Simulation summary

formula	symmetry	theory	density of states within about 0.2 eV of the Fermi energy [states/eV per atom]
Ag3Cu	P63/mmc	DFT-HSE06	0.256